Relaxed structures from a DFT study of N substituting for O at the (-111) twin boundary in monoclinic HfO2

They can include metastable forms and reference structures, such as a clean host or a free molecule. Learned potentials proposed many of the starting structures, and made any amorphous part.

A periodic cell (Hf120NO239, charge -1), relaxed in r2SCAN:
360
Lattice="10.2331 -6.5272 0 9.9524 6.5272 0 3.0351 1.2752 31.4417" pbc="T T T"
O 1.657 0.696 0.041
O 8.386 0.696 0.041
O 15.114 0.695 0.041
O 10.027 -2.742 0.267
O 6.522 3.785 0.267
O 13.249 3.785 0.267
Hf 9.955 -4.952 0.524
O 6.276 -0.586 0.467
O 13.004 -0.586 0.468
Hf 6.451 1.575 0.525
Hf 13.178 1.575 0.526
O 9.499 5.941 0.466
Hf 8.286 -1.392 0.737
Hf 15.013 -1.392 0.737
Hf 11.509 5.135 0.736
Hf 5.073 -2.082 1.138
Hf 11.801 -2.081 1.141
Hf 8.296 4.446 1.14
O 6.995 -2.951 1.233
O 13.722 -2.951 1.233
Hf 3.272 1.534 1.25
Hf 16.729 1.534 1.25
O 10.217 3.576 1.232
Hf 10.001 1.534 1.251
O 3.486 -0.627 1.58
O 10.215 -0.627 1.581
O 16.942 -0.627 1.581
O 11.522 -4.101 1.829
O 8.017 2.427 1.83
O 14.746 2.426 1.829
O 8.74 -4.914 2.147
O 5.235 1.615 2.147
O 11.963 1.615 2.148
O 8.009 -0.941 2.79
O 14.737 -0.942 2.792
O 11.232 5.586 2.789
O 5.231 -1.777 3.175
O 11.96 -1.776 3.176
O 8.455 4.751 3.176
O 3.037 1.325 3.417
O 9.765 1.325 3.418
O 16.494 1.325 3.417
Hf 3.216 -0.863 3.707
Hf 9.946 -0.862 3.71
Hf 16.672 -0.862 3.709
O 9.788 -2.903 3.82
O 6.284 3.625 3.823
O 13.011 3.625 3.823
Hf 11.737 -3.819 3.981
Hf 8.233 2.709 3.983
Hf 14.96 2.708 3.981
Hf 8.494 -4.461 4.151
Hf 4.99 2.066 4.152
Hf 11.717 2.065 4.155
O 10.442 -5.348 4.317
O 6.938 1.179 4.319
O 13.665 1.179 4.317
Hf 6.751 -0.853 4.405
Hf 13.478 -0.852 4.409
Hf 9.974 5.673 4.405
O 6.981 -3.045 4.711
O 13.711 -3.044 4.711
O 10.205 3.483 4.712
O 4.76 0.039 4.904
O 11.488 0.039 4.909
O 18.216 0.039 4.908
O 8.674 -0.753 5.295
O 15.401 -0.747 5.297
O 11.896 5.777 5.293
O 11.529 -3.359 5.962
O 8.024 3.168 5.965
O 14.752 3.163 5.964
O 8.727 -4.188 6.329
O 5.226 2.341 6.331
O 11.95 2.34 6.334
O 6.503 -1.077 6.548
O 9.726 5.45 6.549
O 13.231 -1.077 6.552
Hf 6.738 -3.272 6.863
Hf 13.47 -3.271 6.864
Hf 9.961 3.256 6.87
O 3.045 1.221 6.962
O 9.774 1.218 6.967
O 16.503 1.221 6.977
Hf 4.995 0.331 7.111
Hf 11.719 0.331 7.122
Hf 18.451 0.33 7.113
Hf 1.746 -0.332 7.305
Hf 8.476 -0.335 7.308
Hf 15.204 -0.334 7.311
O 3.695 -1.223 7.419
O 10.426 -1.227 7.426
O 17.154 -1.223 7.425
Hf 10.233 -3.262 7.551
Hf 6.73 3.27 7.556
Hf 13.453 3.272 7.554
O 10.473 -5.45 7.851
O 6.974 1.077 7.854
O 13.696 1.077 7.856
O 8.249 -2.352 8.062
O 14.98 -2.348 8.064
O 11.473 4.181 8.063
O 12.174 -3.171 8.433
O 8.668 3.356 8.441
O 15.394 3.373 8.434
O 18.259 0.746 9.107
O 4.794 0.752 9.094
O 11.514 0.752 9.113
O 8.72 -0.058 9.483
O 1.983 -0.047 9.481
O 15.445 -0.046 9.491
O 9.997 -3.48 9.69
O 6.487 3.046 9.693
O 13.217 3.047 9.689
Hf 20.174 0.841 10.014
Hf 6.734 0.858 10.011
Hf 13.439 0.852 10.006
O 6.541 -1.178 10.094
O 13.261 -1.18 10.062
O 9.755 5.338 10.09
Hf 8.482 -2.074 10.27
Hf 15.213 -2.064 10.28
Hf 11.698 4.463 10.279
Hf 11.967 -2.703 10.432
Hf 15.188 3.823 10.434
Hf 8.457 3.791 10.459
O 13.914 -3.624 10.573
O 10.424 2.895 10.575
O 17.136 2.895 10.559
Hf 3.524 0.86 10.691
Hf 10.227 0.865 10.727
Hf 16.984 0.858 10.706
O 10.433 -1.322 10.996
O 17.179 -1.325 10.994
O 13.661 5.202 10.989
O 11.749 -4.756 11.219
O 8.24 1.756 11.221
O 14.966 1.777 11.216
O 12.188 0.939 11.614
O 5.444 0.954 11.578
O 18.927 0.957 11.619
O 14.948 -1.59 12.246
O 8.251 -1.67 12.267
O 11.46 4.957 12.254
O 12.195 -2.417 12.556
O 8.697 4.04 12.565
O 15.418 4.096 12.571
O 3.273 0.628 12.819
O 9.983 0.626 12.848
O 16.704 0.636 12.805
O 10.012 -3.575 13.212
Hf 10.207 -1.545 13.168
Hf 16.974 -1.517 13.185
O 6.466 2.956 13.165
O 13.217 2.957 13.17
Hf 13.402 4.996 13.177
Hf 11.91 -4.447 13.259
Hf 15.14 2.072 13.256
Hf 8.4 2.088 13.398
Hf 5.199 1.385 13.635
Hf 18.649 1.338 13.708
Hf 11.93 1.395 13.659
O 7.135 0.515 13.791
Hf 7.016 -1.58 13.88
Hf 13.762 -1.575 13.875
O 13.935 0.593 13.936
Hf 10.205 4.943 13.897
O 20.71 0.606 13.982
O 10.288 2.768 14.095
O 13.671 -3.779 14.15
O 16.885 2.717 14.178
O 5.062 -0.721 14.387
O 11.833 -0.705 14.373
N 18.551 -0.716 14.396
O 8.928 -1.288 14.733
O 15.647 -1.309 14.726
O 12.143 5.191 14.762
O 5.342 2.192 15.518
O 12.104 2.201 15.547
O 8.143 2.676 15.46
O 18.801 2.243 15.562
O 11.612 -3.245 15.796
O 14.826 3.274 15.813
O 6.983 -1.915 16.077
O 13.722 -1.949 16.094
O 10.121 4.551 16.11
O 3.546 0.347 16.235
O 10.301 0.342 16.219
O 16.969 0.421 16.233
Hf 10.164 2.401 16.319
Hf 13.643 -4.094 16.354
Hf 16.842 2.48 16.376
Hf 5.012 -1.135 16.526
Hf 11.772 -1.137 16.529
Hf 18.504 -0.936 16.502
Hf 15.183 -0.55 16.725
Hf 8.465 -0.527 16.741
Hf 11.674 5.976 16.727
O 6.474 0.317 16.95
O 13.218 0.311 16.936
Hf 10.179 -4.087 17.027
O 19.937 0.369 17.007
Hf 6.695 2.352 16.971
Hf 13.399 2.386 17.046
O 16.713 -1.982 17.228
O 9.896 -1.938 17.339
O 13.105 4.573 17.339
O 12.094 -5.017 17.557
O 8.618 1.519 17.611
O 15.302 1.516 17.587
O 4.656 2.529 17.941
O 11.374 2.507 17.966
O 18.086 2.567 17.977
O 12.103 -1.692 18.513
O 8.607 4.824 18.51
O 15.323 4.824 18.509
O 14.931 -0.881 18.852
O 8.169 -0.843 18.892
O 11.394 5.683 18.887
O 10.37 -3.921 19.191
O 6.863 2.593 19.164
O 13.594 2.601 19.207
Hf 16.903 -1.764 19.412
Hf 10.144 -1.735 19.467
O 3.623 0.307 19.513
O 10.353 0.302 19.541
O 17.088 0.304 19.493
Hf 13.363 4.788 19.462
Hf 11.884 -5.343 19.688
Hf 8.381 1.192 19.702
Hf 15.12 1.178 19.694
Hf 4.896 1.868 19.876
Hf 11.619 1.866 19.894
Hf 18.347 1.868 19.891
O 13.169 -3.797 20.089
Hf 6.647 -1.758 20.109
Hf 13.39 -1.764 20.104
O 9.663 2.73 20.127
O 16.384 2.727 20.119
Hf 9.866 4.769 20.1
O 6.413 0.428 20.433
O 13.154 0.413 20.421
O 19.869 0.429 20.431
O 8.629 -2.64 20.674
O 15.368 -2.648 20.66
O 11.855 3.887 20.671
O 11.449 -1.823 21.028
O 7.924 4.713 21.019
O 14.663 4.722 21.03
O 8.596 0.692 21.7
O 15.331 0.689 21.689
O 11.822 7.229 21.685
O 4.667 1.556 22.064
O 11.403 1.552 22.072
O 18.124 1.557 22.067
O 6.886 -1.546 22.281
O 13.622 -1.549 22.275
O 10.106 4.983 22.28
Hf 6.65 0.641 22.578
Hf 13.383 0.637 22.574
Hf 20.108 0.641 22.574
O 10.349 -3.844 22.668
O 6.849 2.682 22.661
O 13.577 2.681 22.662
Hf 8.393 -2.951 22.843
Hf 15.126 -2.954 22.834
Hf 11.616 3.575 22.838
Hf 11.649 -2.302 23.008
Hf 8.142 4.229 23.001
Hf 14.87 4.226 23.007
O 9.693 -1.41 23.201
O 16.422 -1.411 23.201
O 12.914 5.118 23.197
Hf 3.157 0.634 23.268
Hf 9.886 0.633 23.273
Hf 16.615 0.632 23.273
O 13.156 -3.706 23.579
O 9.651 2.821 23.579
O 16.378 2.82 23.582
O 5.141 -0.284 23.795
O 11.876 -0.288 23.794
O 18.599 -0.282 23.794
O 7.937 0.58 24.173
O 14.667 0.578 24.168
O 21.396 0.578 24.167
O 15.329 -3.436 24.831
O 11.824 3.094 24.833
O 18.552 3.093 24.836
O 11.412 -2.612 25.195
O 7.907 3.917 25.192
O 14.634 3.917 25.194
O 3.395 0.852 25.425
O 10.126 0.851 25.427
O 16.852 0.852 25.428
Hf 13.391 -3.494 25.74
Hf 9.885 3.035 25.739
Hf 16.613 3.035 25.743
O 6.876 -1.455 25.759
O 13.606 -1.456 25.759
O 10.101 5.072 25.758
Hf 11.645 -0.59 25.958
Hf 18.373 -0.59 25.957
Hf 14.867 5.939 25.958
Hf 11.378 6.621 26.149
Hf 8.154 0.093 26.152
Hf 14.883 0.093 26.151
O 6.183 0.97 26.345
O 12.913 0.97 26.342
O 19.641 0.97 26.341
Hf 9.894 -3.509 26.399
Hf 6.39 3.018 26.395
Hf 13.117 3.018 26.397
O 9.67 -1.322 26.672
O 16.398 -1.322 26.671
O 12.893 5.206 26.671
O 11.869 -4.406 26.976
O 8.364 2.122 26.974
O 15.092 2.122 26.976
O 14.663 -3.554 27.352
O 11.157 2.974 27.352
O 17.886 2.974 27.354
O 11.892 -1.259 27.896
O 18.62 -1.259 27.896
O 15.115 5.267 27.896
O 7.942 -0.226 28.294
O 14.671 -0.226 28.293
O 11.166 6.301 28.292
O 10.135 -3.301 28.532
O 6.631 3.226 28.531
O 13.359 3.227 28.531
Hf 9.855 -1.116 28.832
Hf 16.584 -1.117 28.831
Hf 13.079 5.41 28.831
O 3.333 0.951 28.918
O 10.061 0.952 28.918
O 16.79 0.952 28.919
Hf 8.07 1.813 29.114
Hf 14.799 1.813 29.115
Hf 21.528 1.813 29.114
Hf 4.77 2.405 29.324
Hf 11.498 2.405 29.325
Hf 18.226 2.405 29.326
Hf 13.12 -1.161 29.492
Hf 9.616 5.367 29.492
Hf 16.343 5.366 29.492
O 6.239 0.913 29.644
O 12.968 0.913 29.644
O 19.697 0.913 29.644
O 13.047 -3.319 29.776
O 9.542 3.209 29.777
O 16.271 3.209 29.777
O 8.418 -1.967 30.09
O 15.147 -1.968 30.087
O 11.641 4.56 30.088
O 11.173 -0.958 30.317
O 17.901 -0.958 30.318
O 14.396 5.569 30.317
O 7.577 2.598 31.122
O 14.305 2.598 31.123
O 21.034 2.599 31.122

A periodic cell (Hf120NO239, charge -1), relaxed in r2SCAN:
360
Lattice="10.2331 -6.5272 0 9.9524 6.5272 0 3.0351 1.2752 31.4417" pbc="T T T"
O 1.606 0.703 0.062
O 8.335 0.703 0.062
O 15.062 0.702 0.062
O 9.978 -2.734 0.287
O 6.472 3.792 0.287
O 13.2 3.792 0.287
Hf 9.904 -4.945 0.544
O 6.226 -0.579 0.491
O 12.953 -0.579 0.491
Hf 6.4 1.582 0.545
Hf 13.127 1.582 0.546
O 9.449 5.948 0.489
Hf 8.235 -1.385 0.757
Hf 14.961 -1.385 0.758
Hf 11.458 5.142 0.756
Hf 5.022 -2.074 1.161
Hf 11.749 -2.073 1.165
Hf 8.245 4.453 1.163
O 6.943 -2.944 1.254
O 13.67 -2.944 1.254
Hf 3.221 1.541 1.27
Hf 9.95 1.541 1.272
Hf 16.678 1.54 1.27
O 10.166 3.583 1.253
O 3.436 -0.62 1.602
O 10.163 -0.62 1.605
O 16.891 -0.62 1.604
O 11.47 -4.093 1.852
O 7.966 2.434 1.853
O 14.695 2.434 1.851
O 8.689 -4.905 2.168
O 5.185 1.624 2.169
O 11.912 1.623 2.17
O 7.959 -0.934 2.814
O 14.685 -0.935 2.815
O 11.182 5.593 2.812
O 5.181 -1.769 3.197
O 11.909 -1.768 3.201
O 8.404 4.759 3.198
O 2.986 1.333 3.439
O 9.715 1.333 3.441
O 16.443 1.333 3.439
Hf 3.167 -0.855 3.729
Hf 9.895 -0.854 3.734
Hf 16.62 -0.854 3.731
O 9.738 -2.895 3.845
O 6.234 3.633 3.847
O 12.961 3.633 3.845
Hf 11.687 -3.812 4.004
Hf 8.183 2.717 4.006
Hf 14.91 2.716 4.002
Hf 8.444 -4.454 4.172
Hf 4.94 2.073 4.174
Hf 11.667 2.073 4.177
O 10.392 -5.341 4.34
O 6.888 1.188 4.341
O 13.615 1.188 4.34
Hf 6.701 -0.845 4.428
Hf 13.426 -0.844 4.433
Hf 9.925 5.68 4.426
O 6.932 -3.036 4.733
O 13.661 -3.036 4.735
O 10.155 3.491 4.736
O 4.711 0.047 4.928
O 11.437 0.048 4.934
O 18.166 0.047 4.929
O 8.623 -0.742 5.321
O 15.35 -0.739 5.32
O 11.848 5.784 5.315
O 11.48 -3.351 5.987
O 7.976 3.174 5.99
O 14.703 3.174 5.986
O 8.678 -4.178 6.353
O 5.177 2.351 6.356
O 11.9 2.351 6.358
O 6.453 -1.068 6.573
O 13.18 -1.067 6.577
O 9.677 5.459 6.571
Hf 6.691 -3.262 6.884
Hf 13.421 -3.262 6.887
Hf 9.911 3.265 6.894
O 2.997 1.23 6.985
O 9.724 1.229 6.995
O 16.453 1.229 6.995
Hf 4.948 0.342 7.139
Hf 18.4 0.337 7.133
Hf 11.667 0.343 7.154
Hf 1.7 -0.322 7.324
Hf 8.426 -0.323 7.335
Hf 15.153 -0.323 7.332
O 3.648 -1.213 7.447
O 17.102 -1.214 7.445
O 10.376 -1.217 7.454
Hf 10.184 -3.251 7.574
Hf 6.682 3.278 7.581
Hf 13.407 3.279 7.574
O 10.424 -5.442 7.873
O 6.928 1.088 7.88
O 13.643 1.086 7.88
O 8.201 -2.342 8.086
O 14.93 -2.339 8.091
O 11.425 4.192 8.087
O 12.126 -3.162 8.46
O 8.619 3.374 8.468
O 15.348 3.373 8.456
O 4.749 0.772 9.119
O 11.46 0.766 9.145
O 18.207 0.755 9.127
O 1.936 -0.034 9.503
O 8.67 -0.041 9.516
O 15.394 -0.035 9.511
O 9.948 -3.47 9.713
O 6.437 3.053 9.716
O 13.172 3.054 9.712
Hf 6.695 0.873 10.049
Hf 13.384 0.863 10.034
Hf 20.129 0.851 10.029
O 6.492 -1.171 10.102
O 13.214 -1.171 10.095
O 9.711 5.35 10.118
Hf 8.434 -2.059 10.291
Hf 15.162 -2.056 10.294
Hf 11.654 4.471 10.288
Hf 11.915 -2.694 10.457
Hf 8.41 3.796 10.488
Hf 15.147 3.829 10.454
O 13.868 -3.613 10.606
O 10.376 2.913 10.604
O 17.094 2.903 10.59
Hf 3.478 0.871 10.713
Hf 16.932 0.864 10.726
Hf 10.166 0.887 10.775
O 10.387 -1.308 11.017
O 17.12 -1.319 11.01
O 13.616 5.211 11.001
O 11.698 -4.744 11.244
O 14.923 1.779 11.248
O 8.195 1.789 11.256
O 5.397 0.931 11.609
O 12.139 0.951 11.641
O 18.875 0.959 11.631
O 8.198 -1.628 12.28
O 14.917 -1.578 12.276
O 11.424 4.949 12.273
O 12.145 -2.409 12.585
O 8.627 4.116 12.613
O 15.377 4.109 12.586
O 3.215 0.639 12.839
O 16.675 0.632 12.841
O 9.937 0.639 12.892
O 6.387 2.967 13.135
O 9.948 -3.558 13.196
Hf 10.16 -1.507 13.186
Hf 16.891 -1.528 13.189
O 13.181 2.964 13.187
Hf 13.384 5.003 13.179
Hf 11.863 -4.433 13.288
Hf 15.092 2.085 13.292
Hf 8.325 2.18 13.524
Hf 5.142 1.395 13.663
Hf 11.882 1.405 13.686
Hf 18.611 1.41 13.691
Hf 6.975 -1.555 13.9
Hf 13.71 -1.572 13.905
O 7.105 0.56 13.87
Hf 10.211 4.953 13.901
O 13.902 0.592 13.967
O 20.623 0.608 13.961
O 10.284 2.801 14.07
O 13.632 -3.768 14.154
O 16.864 2.737 14.164
O 5.026 -0.711 14.396
O 11.789 -0.702 14.395
O 18.516 -0.659 14.38
O 8.881 -1.3 14.749
O 12.121 5.22 14.747
O 15.623 -1.319 14.75
O 5.28 2.198 15.537
N 8.087 3.05 15.539
O 12.053 2.212 15.563
O 18.76 2.245 15.554
O 11.562 -3.286 15.79
O 14.79 3.234 15.79
O 6.935 -1.94 16.095
O 13.666 -1.937 16.094
O 10.166 4.589 16.096
O 3.507 0.354 16.249
O 10.246 0.353 16.218
O 16.971 0.358 16.231
Hf 10.091 2.427 16.339
Hf 13.594 -4.097 16.378
Hf 16.812 2.435 16.374
Hf 18.443 -1.151 16.508
Hf 4.981 -1.133 16.541
Hf 11.714 -1.133 16.545
Hf 15.142 -0.546 16.75
Hf 8.414 -0.537 16.754
Hf 11.631 5.984 16.755
O 6.433 0.315 16.933
O 19.871 0.318 16.941
Hf 10.126 -4.143 17.038
O 13.154 0.312 16.97
Hf 6.671 2.384 16.96
Hf 13.352 2.384 17.047
O 9.851 -1.953 17.344
O 16.602 -1.973 17.306
O 13.074 4.568 17.344
O 12.036 -5.032 17.585
O 8.565 1.491 17.612
O 15.27 1.494 17.585
O 11.315 2.534 17.986
O 18.044 2.531 17.978
O 4.571 2.551 17.974
O 12.051 -1.706 18.524
O 8.554 4.818 18.503
O 15.277 4.828 18.523
O 8.117 -0.856 18.903
O 14.861 -0.866 18.889
O 11.343 5.676 18.901
O 10.315 -3.936 19.203
O 6.816 2.597 19.182
O 13.548 2.593 19.211
Hf 16.829 -1.766 19.447
Hf 10.09 -1.747 19.471
O 3.571 0.301 19.531
O 10.3 0.295 19.544
O 17.03 0.293 19.532
Hf 13.315 4.78 19.469
Hf 11.835 -5.347 19.714
Hf 8.322 1.186 19.705
Hf 15.062 1.173 19.711
Hf 4.843 1.867 19.882
Hf 11.563 1.861 19.898
Hf 18.293 1.856 19.904
O 13.112 -3.803 20.124
Hf 6.598 -1.764 20.124
Hf 13.329 -1.768 20.121
O 9.607 2.725 20.132
O 16.335 2.723 20.119
Hf 9.819 4.76 20.116
O 6.359 0.424 20.443
O 13.093 0.414 20.443
O 19.817 0.418 20.448
O 15.312 -2.65 20.679
O 8.578 -2.65 20.686
O 11.803 3.882 20.684
O 11.39 -1.825 21.041
O 18.115 -1.824 21.03
O 14.611 4.709 21.042
O 8.542 0.693 21.709
O 15.273 0.698 21.707
O 11.768 7.222 21.707
O 4.616 1.553 22.081
O 11.346 1.552 22.086
O 18.071 1.553 22.084
O 13.566 -1.55 22.292
O 6.834 -1.549 22.294
O 10.056 4.978 22.292
Hf 6.597 0.639 22.588
Hf 13.325 0.637 22.589
Hf 20.055 0.637 22.592
O 10.297 -3.848 22.685
O 6.794 2.68 22.681
O 13.522 2.679 22.684
Hf 8.341 -2.955 22.857
Hf 15.07 -2.957 22.851
Hf 11.564 3.572 22.854
Hf 11.595 -2.303 23.021
Hf 8.089 4.226 23.015
Hf 14.817 4.225 23.022
O 9.64 -1.412 23.213
O 16.369 -1.412 23.207
O 12.863 5.116 23.211
Hf 3.106 0.632 23.286
Hf 9.83 0.631 23.285
Hf 16.56 0.63 23.288
O 13.102 -3.708 23.597
O 9.597 2.821 23.596
O 16.326 2.82 23.598
O 5.09 -0.286 23.811
O 11.82 -0.289 23.81
O 18.547 -0.286 23.81
O 7.884 0.576 24.186
O 14.614 0.573 24.185
O 21.343 0.574 24.185
O 15.276 -3.43 24.849
O 11.77 3.097 24.851
O 18.499 3.096 24.853
O 11.359 -2.611 25.212
O 7.854 3.918 25.209
O 14.582 3.917 25.212
O 3.344 0.853 25.443
O 10.072 0.852 25.442
O 16.8 0.852 25.443
Hf 13.338 -3.492 25.757
O 6.824 -1.454 25.779
O 13.552 -1.455 25.78
Hf 9.832 3.035 25.756
Hf 16.561 3.036 25.758
O 10.047 5.073 25.78
Hf 11.591 -0.589 25.974
Hf 18.32 -0.589 25.975
Hf 14.816 5.939 25.975
Hf 8.101 0.095 26.167
Hf 14.829 0.095 26.167
Hf 11.325 6.622 26.167
Hf 9.841 -3.507 26.416
O 6.132 0.972 26.358
O 12.86 0.972 26.357
O 19.589 0.972 26.357
Hf 6.337 3.02 26.413
Hf 13.064 3.02 26.415
O 9.617 -1.319 26.69
O 16.346 -1.319 26.69
O 12.841 5.209 26.69
O 11.816 -4.404 26.993
O 8.312 2.124 26.992
O 15.04 2.123 26.993
O 14.61 -3.554 27.37
O 11.105 2.973 27.371
O 17.834 2.974 27.372
O 11.839 -1.252 27.916
O 18.567 -1.253 27.916
O 15.063 5.274 27.916
O 7.89 -0.222 28.312
O 14.619 -0.222 28.312
O 11.114 6.305 28.312
O 6.58 3.231 28.548
O 13.308 3.231 28.549
O 10.084 -3.296 28.55
Hf 16.533 -1.112 28.85
Hf 13.028 5.416 28.85
Hf 9.804 -1.111 28.85
O 3.28 0.956 28.941
O 10.008 0.957 28.941
O 16.737 0.956 28.941
Hf 8.019 1.818 29.132
Hf 14.748 1.818 29.133
Hf 21.476 1.818 29.133
Hf 4.718 2.411 29.343
Hf 11.446 2.411 29.344
Hf 18.174 2.411 29.345
Hf 13.068 -1.155 29.511
Hf 9.564 5.372 29.511
Hf 16.292 5.372 29.511
O 6.188 0.918 29.664
O 12.917 0.919 29.664
O 19.645 0.918 29.664
O 12.994 -3.313 29.796
O 9.49 3.214 29.796
O 16.218 3.214 29.797
O 8.367 -1.963 30.107
O 15.095 -1.967 30.103
O 11.59 4.562 30.105
O 11.121 -0.952 30.338
O 17.849 -0.952 30.339
O 14.344 5.575 30.337
O 7.526 2.604 31.144
O 14.254 2.604 31.145
O 20.982 2.604 31.144
